Simulation summary

| Crystal | Space group | System | Theory | Lattice constant a [Å] | Lattice constant c [Å] | Change in volume per atom [%] |
|---|---|---|---|---|---|---|
| FeCoSi4 | R-3m | gallium at the iron position, substitution level 1/4 | DFT-PBE | 3.839 | 18.78 | 3.097 |